DFT results

We ran r2SCAN on an O atom (bonded to 3 In and 1 Zn; 2.97 Å from the defect) at an O vacancy holding one H (charge -1; as H on metal; the missing O was bonded to 3 In and 1 Zn; nearest metals In at 1.9 Å, In at 2.1 Å, In at 2.6 Å, Zn at 2.7 Å and In at 2.9 Å) in amorphous ternary oxide containing indium and zinc in a mole ratio of 2 to 1 (remark: such values missed their lab check; a learned potential made the glass; it may ionize in a larger cell; metals trap two of the electrons, and in HSE06 such forms are almost never as stable as charge +1; the sign means little, as η is near 1) and found that its quadrupole coupling C_Q of ¹⁷O is -3.15 MHz and its field-gradient asymmetry η is 0.91.
When an O atom (bonded to 3 In; 3.87 Å from the defect) at an O vacancy holding two H (charge +2; as one H on metal and a hydroxyl; the missing O was bonded to 2 In and 2 Zn; nearest metals Zn at 1.9 Å, In at 2.1 Å, Zn at 2.6 Å, In at 3.0 Å and In at 3.6 Å) in amorphous ternary oxide containing indium and zinc in a mole ratio of 1 to 1 is calculated with HSE06 on r2SCAN geometries (remark: such values missed their lab check; a learned potential made the glass), the quadrupole coupling C_Q of ¹⁷O is 3.97 MHz.
When an O atom (bonded to 3 Ga; 2.64 Å from the defect) at an O vacancy holding one H (charge +1; as H on metal; the missing O was bonded to 1 In and 2 Ga; nearest metals Ga at 1.6 Å, In at 2.1 Å, Ga at 2.1 Å, In at 3.5 Å and Ga at 3.7 Å) in amorphous ternary oxide containing indium and gallium in a mole ratio of 1 to 1 is calculated with r2SCAN (remark: such values missed their lab check; a learned potential made the glass; the sign means little, as η is near 1), the quadrupole coupling C_Q of ¹⁷O is -4.87 MHz and the field-gradient asymmetry η is 0.97.
We ran HSE06 on r2SCAN geometries on an O atom (bonded to 1 Ga and 3 Zn; 3.75 Å from the defect) at interstitial H (charge -1; as a hydroxyl; nearest metals Zn at 2.5 Å, Zn at 2.6 Å, Ga at 2.7 Å, Zn at 2.7 Å and Ga at 2.7 Å) in amorphous ternary oxide containing gallium and zinc in a mole ratio of 1 to 2 (remark: such values missed their lab check; a learned potential made the glass; metals trap two of the electrons, and in HSE06 such forms are almost never as stable as charge +1; includes a lasting rearrangement of the glass) and found that its quadrupole coupling C_Q of ¹⁷O is 1.13 MHz.
We ran LAK on r2SCAN geometries on an O atom (bonded to 1 Ga and 3 Zn; 2.97 Å from the defect) at an O vacancy (charge 0; the missing O was bonded to 1 Ga and 2 Zn; nearest metals Ga at 1.5 Å, Zn at 1.5 Å, Zn at 1.8 Å, Ga at 3.1 Å and Zn at 3.2 Å) in amorphous ternary oxide containing gallium and zinc in a mole ratio of 1 to 5 (remark: such values missed their lab check; a learned potential made the glass) and found that its quadrupole coupling C_Q of ¹⁷O is 2.80 MHz.
When an O atom (bonded to 2 Ga and 1 Zn; 3.56 Å from the defect) at interstitial H (charge -1; as a hydroxyl; nearest metals Ga at 2.4 Å, Zn at 2.5 Å, Zn at 3.1 Å, Ga at 3.1 Å and Zn at 3.2 Å) in amorphous Ga-Zn oxide (Ga:Zn = 2:1) is calculated with HSE06 on r2SCAN geometries (remark: such values missed their lab check; a learned potential made the glass; it may ionize in a larger cell; metals trap two of the electrons), the quadrupole coupling C_Q of ¹⁷O is 5.44 MHz.
We ran r2SCAN on an O atom (bonded to 3 Ga; 3.92 Å from the defect) at an O vacancy (charge +2; the missing O was bonded to 3 Ga; nearest metals Ga at 2.3 Å, Ga at 2.3 Å, Ga at 2.9 Å, Ga at 3.0 Å and Zn at 3.3 Å) in amorphous ternary oxide containing gallium and zinc in a mole ratio of 5 to 1 (remark: such values missed their lab check; a learned potential made the glass; includes a lasting rearrangement of the glass) and found that its quadrupole coupling C_Q of ¹⁷O is 5.78 MHz and its field-gradient asymmetry η is 0.76.
We ran HSE06 on r2SCAN geometries on an O atom (bonded to 1 In and 2 Ga; 3.02 Å from the defect) at interstitial H (charge -1; as H on metal; nearest metals Ga at 1.5 Å, Ga at 2.7 Å, Ga at 2.8 Å, Ga at 2.9 Å and Ga at 3.1 Å) in amorphous ternary oxide containing indium and gallium in a mole ratio of 1 to 5 (remark: such values missed their lab check; a learned potential made the glass; usually not the lowest form at this charge) and found that its quadrupole coupling C_Q of ¹⁷O is 6.31 MHz.
When an O atom (neighbours Ga at 1.83 Å (which has 4 O), Zn at 1.96 Å (4 O), Zn at 2.10 Å (5 O), Zn at 2.19 Å (3 O); 2.8 Å from the defect) at interstitial H (charge -1; as H on metal; nearest metals Zn at 1.6 Å, Zn at 1.6 Å, Ga at 2.7 Å, Ga at 3.0 Å and Ga at 3.4 Å) in amorphous Ga-Zn oxide (Ga:Zn = 1:1) is calculated with HSE06 on r2SCAN geometries (remark: such values missed their lab check; a learned potential made the glass; usually not the lowest form at this charge; includes a lasting rearrangement of the glass), the quadrupole coupling C_Q of ¹⁷O is 2.55 MHz and the field-gradient asymmetry η is 0.61.
We ran LAK on r2SCAN geometries on an O atom (bonded to 3 In and 1 Zn; 2.94 Å from the defect) at an O vacancy with one H 2.3 Å away (charge -1; as H on metal; the missing O was bonded to 1 In and 2 Zn; the metals nearest to the vacant site are Zn at 1.5 Å, Zn at 1.6 Å, In at 1.8 Å, In at 3.0 Å and In at 3.7 Å) in amorphous ternary oxide containing indium and zinc in a mole ratio of 5 to 1 (remark: such values missed their lab check; a learned potential made the glass; it may ionize in a larger cell; metals trap two of the electrons, and in HSE06 such forms are almost never as stable as charge +1) and found that its quadrupole coupling C_Q of ¹⁷O is 1.87 MHz.
When an O atom (bonded to 4 In at 2.18 to 2.26 Å) in amorphous ternary oxide containing indium and gallium in a mole ratio of 3 to 1 (quenched sample no. 5, free of defects) is calculated with HSE06 on r2SCAN geometries (remark: such values missed their lab check; a learned potential made the glass), the quadrupole coupling C_Q of ¹⁷O is -2.86 MHz.
We ran HSE06 on r2SCAN geometries on an O atom (bonded to 2 In and 2 Ga at 1.94 to 2.23 Å) in amorphous ternary oxide containing indium and gallium in a mole ratio of 1 to 2 (quenched sample no. 4, free of defects) (remark: such values missed their lab check; a learned potential made the glass) and found that its quadrupole coupling C_Q of ¹⁷O is -2.96 MHz.
We ran HSE06 on r2SCAN geometries on an O atom (bonded to 2 Ga and 1 Zn; 3.24 Å from the defect) at an O vacancy (charge 0; the missing O was bonded to 2 Ga and 1 Zn; nearest metals Ga at 1.5 Å, Ga at 1.7 Å, Zn at 2.0 Å, Zn at 3.5 Å and Ga at 3.6 Å) in amorphous In-Ga-Zn oxide (In:Ga:Zn = 1:1:2) (remark: such values missed their lab check; a learned potential made the glass) and found that its quadrupole coupling C_Q of ¹⁷O is 5.00 MHz.
When an O atom (bonded to 2 In and 2 Zn; 3.42 Å from the defect) at an O vacancy holding two H (charge 0; as two H on metals; the missing O was bonded to 3 In and 1 Ga; nearest metals Ga at 1.9 Å, In at 2.3 Å, In at 2.4 Å, In at 2.8 Å and Zn at 3.3 Å) in low-density amorphous InGaZnO₄ (5.53 g/cm³) is calculated with HSE06 on r2SCAN geometries (remark: such values missed their lab check; a learned potential made the glass; includes a lasting rearrangement of the glass), the quadrupole coupling C_Q of ¹⁷O is 2.78 MHz.
We ran r2SCAN on an O atom (bonded to 1 In, 1 Ga and 1 Zn; 3.54 Å from the defect) at interstitial H (charge +1; as a hydroxyl; nearest metals In at 2.5 Å, In at 2.5 Å, In at 2.7 Å, Zn at 3.0 Å and In at 3.3 Å) in a-In–Ga–Zn–O with cation ratio In:Ga:Zn = 2:1:2 (remark: such values missed their lab check; a learned potential made the glass) and found that its quadrupole coupling C_Q of ¹⁷O is 4.33 MHz and its field-gradient asymmetry η is 0.60.
When an O atom (bonded to 2 In and 2 Ga; to 1 In and 2 Ga without the defect; 3.78 Å from the defect) at an O vacancy with one H 3.5 Å away (charge -1; as H on metal; the missing O was bonded to 1 Ga and 3 Zn; the metals nearest to the vacant site are Zn at 1.5 Å, Ga at 1.7 Å, Zn at 2.0 Å, In at 3.3 Å and Ga at 3.5 Å) in a-In–Ga–Zn–O with cation ratio In:Ga:Zn = 3:2:1 is calculated with HSE06 on r2SCAN geometries (remark: such values missed their lab check; a learned potential made the glass; metals trap two of the electrons, and in HSE06 such forms are almost never as stable as charge +1), the quadrupole coupling C_Q of ¹⁷O is 3.55 MHz.
We ran r2SCAN on an O atom (bonded to 2 In and 1 Ga; 3.45 Å from the defect) at interstitial H (charge +1; as a hydroxyl; nearest metals Ga at 2.3 Å, In at 2.4 Å, Ga at 2.6 Å, In at 3.0 Å and In at 3.4 Å) in amorphous ternary oxide containing indium and gallium in a mole ratio of 2 to 1 (remark: such values missed their lab check; a learned potential made the glass) and found that its quadrupole coupling C_Q of ¹⁷O is 4.80 MHz and its field-gradient asymmetry η is 0.19.
When an O atom (bonded to 3 In; 2.99 Å from the defect) at an O vacancy with one H 3.7 Å away (charge +1; as H on metal; the missing O was bonded to 3 In and 2 Zn; the metals nearest to the vacant site are Zn at 2.2 Å, In at 2.2 Å, In at 2.3 Å, In at 2.5 Å and Zn at 2.5 Å) in a-In–Ga–Zn–O with cation ratio In:Ga:Zn = 2:1:3 is calculated with LAK on r2SCAN geometries (remark: such values missed their lab check; a learned potential made the glass), the quadrupole coupling C_Q of ¹⁷O is 4.92 MHz.
We ran r2SCAN on an O atom (bonded to 3 In at 2.03 to 2.10 Å) in amorphous In-Ga-Zn oxide (In:Ga:Zn = 10:1:1) (defect-free, quenched sample 7) (remark: such values missed their lab check; a learned potential made the glass; the sign means little, as η is near 1) and found that its quadrupole coupling C_Q of ¹⁷O is 4.06 MHz and its field-gradient asymmetry η is 0.91.
We ran LAK on r2SCAN geometries on an O atom (bonded to 2 In and 2 Zn; 3.75 Å from the defect) at interstitial H (charge -1; as a hydroxyl; nearest metals Zn at 2.4 Å, Zn at 2.4 Å, In at 2.6 Å, In at 2.7 Å and Zn at 2.7 Å) in amorphous ternary oxide containing indium and zinc in a mole ratio of 1 to 2 (remark: such values missed their lab check; a learned potential made the glass; it may ionize in a larger cell; metals trap two of the electrons, and in HSE06 such forms are almost never as stable as charge +1; includes a lasting rearrangement of the glass) and found that its quadrupole coupling C_Q of ¹⁷O is -1.36 MHz.
When an O atom (bonded to 1 In and 2 Ga; 3.64 Å from the defect) at interstitial H (charge -1; as H on metal; nearest metals Zn at 1.6 Å, Zn at 1.8 Å, Zn at 3.0 Å, Zn at 3.6 Å and Ga at 3.7 Å) in a-In–Ga–Zn–O with cation ratio In:Ga:Zn = 3:1:2 is calculated with LAK on r2SCAN geometries (remark: such values missed their lab check; a learned potential made the glass; usually not the lowest form at this charge; includes a lasting rearrangement of the glass), the quadrupole coupling C_Q of ¹⁷O is 5.24 MHz.
When an O atom (bonded to 1 In and 2 Ga at 1.85 to 2.11 Å) in amorphous In-Ga-Zn oxide (In:Ga:Zn = 1:2:1) (defect-free, quenched sample 8) is calculated with HSE06 on r2SCAN geometries (remark: such values missed their lab check; a learned potential made the glass), the quadrupole coupling C_Q of ¹⁷O is 5.17 MHz.
We ran r2SCAN on an O atom (bonded to 1 In and 2 Ga at 1.85 to 2.22 Å) in amorphous In-Ga-Zn oxide (In:Ga:Zn = 2:3:1) (defect-free, quenched sample 6) (remark: such values missed their lab check; a learned potential made the glass) and found that its quadrupole coupling C_Q of ¹⁷O is -4.85 MHz and its field-gradient asymmetry η is 0.69.
When an O atom (bonded to 1 Ga and 3 Zn; 3.19 Å from the defect) at interstitial H (charge -1; as H on metal; nearest metals In at 2.0 Å, In at 2.0 Å, Zn at 2.6 Å, Zn at 3.0 Å and Ga at 3.2 Å) in a-In–Ga–Zn–O with cation ratio In:Ga:Zn = 5:1:3 is calculated with LAK on r2SCAN geometries (remark: such values missed their lab check; a learned potential made the glass; usually not the lowest form at this charge), the quadrupole coupling C_Q of ¹⁷O is 2.95 MHz.
We ran r2SCAN on an O atom (bonded to 1 Ga and 3 Zn at 1.87 to 2.10 Å) in a-In–Ga–Zn–O with cation ratio In:Ga:Zn = 1:1:4 (quenched sample no. 5, free of defects) (remark: such values missed their lab check; a learned potential made the glass; the sign means little, as η is near 1) and found that its quadrupole coupling C_Q of ¹⁷O is -1.82 MHz and its field-gradient asymmetry η is 0.91.
We ran r2SCAN on an O atom (bonded to 2 Ga and 1 Zn at 1.80 to 1.98 Å) in amorphous In-Ga-Zn oxide (In:Ga:Zn = 1:4:1) (defect-free, quenched sample 4) (remark: such values missed their lab check; a learned potential made the glass) and found that its quadrupole coupling C_Q of ¹⁷O is 2.30 MHz and its field-gradient asymmetry η is 0.70.
When an O atom (bonded to 1 In and 3 Zn; 1.96 Å from the defect) at interstitial H (charge +1; as a hydroxyl; nearest metals Zn at 2.3 Å, Zn at 2.5 Å, Zn at 2.5 Å, Zn at 2.5 Å and In at 2.6 Å) in amorphous In-Zn oxide (In:Zn = 1:3) is calculated with HSE06 on r2SCAN geometries (remark: such values missed their lab check; a learned potential made the glass), the quadrupole coupling C_Q of ¹⁷O is 0.95 MHz.
When an O atom (bonded to 5 Zn at 1.99 to 2.21 Å) in amorphous ternary oxide containing indium and zinc in a mole ratio of 1 to 5 (quenched sample no. 4, free of defects) is calculated with HSE06 on r2SCAN geometries (remark: such values missed their lab check; a learned potential made the glass), the quadrupole coupling C_Q of ¹⁷O is 1.79 MHz.
We ran LAK on r2SCAN geometries on an O atom (bonded to 1 In and 2 Ga; 2.71 Å from the defect) at an O vacancy with one H 2.7 Å away (charge -1; as H on metal; the missing O was bonded to 1 In, 1 Ga and 1 Zn; the metals nearest to the vacant site are Zn at 1.8 Å, In at 1.8 Å, In at 2.8 Å, In at 2.9 Å and Ga at 3.1 Å) in a-In–Ga–Zn–O with cation ratio In:Ga:Zn = 4:2:3 (remark: such values missed their lab check; a learned potential made the glass; metals trap two of the electrons, and in HSE06 such forms are almost never as stable as charge +1) and found that its quadrupole coupling C_Q of ¹⁷O is -4.04 MHz.
When an O atom (of a hydroxyl; neighbours Zn at 2.04 Å (which has 4 O), In at 2.19 Å (5 O), In at 2.48 Å (6 O); H at 0.981 Å; 0.98 Å from the defect) at interstitial H (charge -1; as a hydroxyl; nearest metals Zn at 2.6 Å, In at 2.7 Å, In at 3.0 Å, In at 3.1 Å and In at 3.1 Å) in a-In–Ga–Zn–O with cation ratio In:Ga:Zn = 2:1:1 is calculated with r2SCAN (remark: such values missed their lab check; a learned potential made the glass; metals trap two of the electrons, and in HSE06 such forms are almost never as stable as charge +1; includes a lasting rearrangement of the glass), the quadrupole coupling C_Q of ¹⁷O is -5.38 MHz and the field-gradient asymmetry η is 0.35.
When an O atom (bonded to 2 In and 2 Zn at 2.08 to 2.14 Å) in a-In–Ga–Zn–O with cation ratio In:Ga:Zn = 1:3:6 (quenched sample no. 6, free of defects) is calculated with HSE06 on r2SCAN geometries (remark: such values missed their lab check; a learned potential made the glass), the quadrupole coupling C_Q of ¹⁷O is 3.58 MHz.